Calculated properties

Crystal, System, Functional, Remark, "E_a(vacancy hop) − E_a(Ta self-hop), from barrier difference minus vacancy binding [eV]"
Mg on Ta's site in amorphous Ru50Ta50, mean over sites, r2SCAN, this method missed its lab check; a learned potential made the glass; only 2 sites gave a value; sites were chosen for an easy hop of the host's atom, -0.71